DFT results

rev-vdW-DF2 gives the band of the bend of OH bonded to Si (the highest in wavenumber of 4 such; one mode per cell) at the reacting site after the step O-H* + Si(nPr)(OMe)3 → O-Si(nPr)(OMe)2* + MeOH on (101)-oriented alpha-cristobalite SiO<sub>2</sub> with 4.9 Q3 Si-OH surface sites per nm² (A<sub>cell</sub> = 1.6 nm²) (remark: such values missed their lab check in r2SCAN+rVV10; the product may have lower forms) a harmonic frequency of 1045 cm⁻¹.